Simulation summary

Formula & System & Functional & Remark & Result \\
\hline
reaction Cu(hfac)(cod)(g) + Zn(C2H5)2(g) → Cu(s) + Zn(C2H5)(hfac)(g) + cod(g) + 1/2 C2H4(g) + 1/2 C2H6(g) & cod: 1,5-cyclooctadiene, hfac: hexafluoroacetylacetonate & RPBE//rev-vdW-DF2 & this method missed its lab check, putting depositions too far uphill & reaction energy (electronic) -0.88 eV; free energy of reaction, ΔG$_r$, at 200 °C and a partial pressure of 1 bar for each gas -1.67 eV; free energy of reaction, ΔG$_r$, at 300 °C and a partial pressure of 1 bar for each gas -1.83 eV; free energy of reaction, ΔG$_r$, at 400 °C and a partial pressure of 1 bar for each gas -1.98 eV \\
O-vacancy defect near the interface between SiO$_2$ and Si(110) & interface 1, depth 0.7 Å into a-SiO$_2$, 2 silicon neighbors & HISS & one site in one model; shallow levels aren't counted & stable defect charge state q from VBM to CBM of Si 0.00 e \\
subsurface interstitial P under the Ru(10-11) surface & 1.5 P atoms/nm², most stable site 2.15 to 4.3 Å deep & BEEF-vdW on rescaled rev-vdW-DF2 geometries & the same calculation in rev-vdW-DF2 missed its lab check on pure metals; metastable, as a structure with a displaced host atom lies over 1 eV lower & ΔE$_{abs}$ for PH$_3$(g) → P(abs) + 3/2 H$_2$(g) (negative if exothermic) 2.55 eV; relative energy (on-surface phosphorus taken as zero) 5.31 eV \\
hydroxylated monoclinic ZrO2(-111), with 4.5 bridging OH per nm² & N atom (in C7H12NOZr; bonded to 2 C and Zr, and to Zr of the surface) of the adsorbed product of the step O-Zr(C5H5)(NMe2)2* + H2O → O-Zr(C5H5)(NMe2)(OH)* + HNMe2 (earlier: ZrCp(NMe2)3 binds at O-H and loses NMe2 as HNMe2), coverage 0.75 per nm² & HSE06 ΔSCF on r²SCAN+rVV10 geometries & not checked against measurements; the product may have lower forms & shift in N 1s binding energy from N bonded to 2 C and Zr in gas-phase ZrCp(NMe2)3 (mean over 3 atoms) -0.07 eV \\